{"compound": "ordered Na0.5Li0.5S", "space_group": "#156", "method": "PBEsol+D3", "harmonic mean of the directional hole effective masses [mₑ]": 1.237}
{"compound": "WMoTe4", "system": "sheet", "method": "PBE", "harmonic mean of the directional hole effective masses [mₑ]": 0.525}